Calculated properties

FeB (iron monoboride) [No. 63] | DFT (LDA) | net magnetization: 0.5 μ_B/atom [experiment: FeB (Pnma): saturation moment per atom = 0.56 μB (extrapolated to 0 K)]
HgAl₂Po₄ [No. 82], Br dopant on a Po site, 1/20 substitution | PET-MAD-S 1.6 (machine-learned potential) | ΔE_sub: -1.0 eV
Ge₄S₂SeTe [No. 160] | PET-OMat-S (machine-learned potential) | elastic stiffness constant C44: 25.96 GPa | isotropic Poisson ratio (VRH): 0.266 | longitudinal sound speed in the polycrystalline material: 3.472 km/s | transverse wave speed cT in a polycrystalline solid: 1.960 km/s | Debye temperature (elastic): 226.2 K
MnCuGa [P-6m2], (11-20) surface, 6.1 Å film | PBEsol+SOC | net magnetization: 1.1 μ_B/atom
MgBe₂Te₃ [No. 9] | DFT-PBEsol (remark: without LO-TO splitting) | maximum zone-center phonon frequency (no LO-TO splitting): 467 cm-1
NbCo5 [F-43m], Ta substituting for Nb, 1 in 4 | AM05 | density of states within about 0.4 eV of the Fermi energy: 1.456 states/eV per atom | spin polarization P close to the Fermi level: -61.37 % | net μ_spin per cell: 23.19 Bohr magnetons | highest spin moment of any atom: 1.572 Bohr magnetons
BaIrGa₂ [No. 194], Pb dopant on a Ga site, 1/16 substitution | DFT (r2SCAN) | density of states within about 0.4 eV of the Fermi energy: 0.602 states/eV per atom
Be₂ZnCdSTe₃ [No. 5] | DFT-PBEsol | direction-averaged hole mass mh (harmonic mean): 0.284 m0 | ΔE_mix vs. Pmm2 Be₂Cd₂STe₃ and Pmm2 Be₂Zn₂STe₃: 4.694 meV atom⁻¹
Ti₂Cr₂C₃ [No. 12], (001) surface, film thickness 9.6 Å | CHGNet 0.3.0 (machine-learned potential) | surface energy σ: 1.3 J/m2
TlAsTe₂ [No. 160], neutral Tl monovacancy, calculated in a cell of 28 atoms | r²SCAN+SOC | theoretical largest Eg near the Fermi energy: 0.471 eV | theoretical HOMO-LUMO energy gap ΔEHL: 0.000 eV [experiment: undoped TlAsTe2 (amorphous): optical gap = 0.62 eV (300 K)]
Ga₁₅SeN₁₆ [No. 160] | DFT (r2SCAN) | highest spin moment of any atom: 0.426 Bohr magnetons
ZnHg₃Se₄ [No. 8] | DFT (r2SCAN) | calculated density: 7.367 g/cc | nearest-neighbor distance averaged over all atoms: 2.563 Å | lattice constant a: 15.86 Å | cell length b: 4.260 Å | c-axis lattice parameter: 7.396 Å | interaxial angle β in the conventional cell: 117.5 degrees
V8W [I4/mmm], Mn substituting for V (14-fold site), 1 in 24 | BEEF-vdW | density of states within about 0.4 eV of the Fermi energy: 1.388 states/eV per atom
KSnH [Ama2], (100) surface, 7.0 Å film | DFT (LDA) | theoretical band-gap energy: 1.0 eV
SrZnSn [No. 194], Al dopant on a Zn site, 1/8 substitution | r²SCAN+D3(BJ)-ATM | density of states within about 0.4 eV of the Fermi energy: 0.312 states/eV per atom
FePt₂ [No. 139] | DFT-PBEsol | volume per atom: 14 Å³/atom
Hf₂Ir₂CoNiAl₂ [No. 115] | DFT (r2SCAN) | density of states within about 0.4 eV of the Fermi energy: 0.414 states/eV per atom | spin polarization P close to the Fermi level: 30.28 % | highest spin moment of any atom: 1.443 Bohr magnetons
W₂Ir₃Co₃ [No. 187] | DFT (r2SCAN) | density of states within about 0.4 eV of the Fermi energy: 0.538 states/eV per atom | spin polarization P close to the Fermi level: -7.49 % | highest spin moment of any atom: 1.393 Bohr magnetons
Li₂US₃ [No. 12], neutral Li monovacancy (site 3 of 3), calculated in a cell of 36 atoms | DFT (r2SCAN) | net μ_spin per cell: 11 Bohr magnetons | highest spin moment of any atom: 2.007 Bohr magnetons
Zr6TiC7 [C2/m], Hf substituting for Zr (site 1 of 3), 1 in 18 | PET-OMAD-S (machine-learned potential) | ΔE_sub: -0.2 eV
Ba₂IrMnO₆ [No. 225], neutral Mn monovacancy, calculated in a cell of 40 atoms | DFT-PBEsol (remark: doubtful: the cells may be in different spin or electronic states, so their differences needn't come from the stated change) | density of states within about 0.4 eV of the Fermi energy: 0.544 states/eV per atom | spin polarization P close to the Fermi level: 18.63 % | net μ_spin per cell: 4.174 Bohr magnetons
Pt₂CuZn [No. 139] | DFT (LDA) (remark: doubtful: it includes the strain energy of another functional's geometry) | ΔHf: -0.4 eV/atom
high-pressure clinoenstatite (magnesium metasilicate) [No. 15], C dopant on an O site (4-fold site), 8.33% C doping | DSH | theoretical largest Eg near the Fermi energy: 5.545 eV | theoretical HOMO-LUMO energy gap ΔEHL: 5.545 eV | net μ_spin per cell: 2 Bohr magnetons | highest spin moment of any atom: 0.984 Bohr magnetons [experiment: undoped MgSiO3 (enstatite, Pbca): band gap = 8.8 eV (300 K, normal-incidence specular reflectance)]
double perovskite Ba₂InSbO₆, Hg dopant on an In site, 1/4 substitution | r²SCANh | highest spin moment of any atom: 0.166 Bohr magnetons
NbV₅W₄ [No. 123] | DFT (r2SCAN) | volume per atom: 15 Å³/atom
Ba₂GeO₂Te₂ [No. 11] | hybrid DFT (HSE06) | theoretical band-gap energy: 1.5 eV
AgIBr₂ [No. 12], (100) surface, film thickness 7.4 Å | DFT (r2SCAN) | surface energy σ: 0.1 J/m2
Mg₃ZnS₃Te [No. 25] | DFT-PBEsol | direction-averaged hole mass mh (harmonic mean): 0.589 m0
AgTlI₂ [No. 140], (100) surface, film thickness 12.3 Å | hybrid DFT (HSE06) | theoretical band-gap energy: 2.3 eV
FeCoNi4S8 [I-4m2], neutral Co-on-Ni antisite, 28-atom cell | DFT (LDA) | density of states within about 0.4 eV of the Fermi energy: 0.554 states/eV per atom
TiSn3S8 [P-3m1], N substituting for S (site 3 of 4), 1 in 24 | r²SCAN+D3(BJ) | lattice constant a: 3.591 Å | c-axis lattice parameter: 23.43 Å | average of the 3 shortest interatomic distances from the doping site: 2.187 Å | atomic volume change ΔΩ/Ω0: -1.090 %
Pd₂Pt₆In [No. 44] | SevenNet-0 (machine-learned potential) | Hill shear modulus: 41.93 GPa | E_Hill: 118.0 GPa | frequency of the highest optical mode at Γ in the computed cell: 144.6 cm-1 | ΔE_mix vs. I4/mmm Pt₈In and I4/mmm Pd₈In: -21.85 meV atom⁻¹ | isotropic Poisson ratio (VRH): 0.407 | longitudinal sound speed in the polycrystalline material: 3.945 km/s